DFT results

With r²SCAN with HSE06 band edges, we obtain for the BeTe (001)–TaSi2 interface (remark: this method failed a lab check: a barrier's change between two contacts on one III–V crystal; this method failed a lab check: a barrier's change between two nitrides or other such compounds on Si or Ge) an electron barrier of 1.79 eV and a hole barrier of 0.62 eV.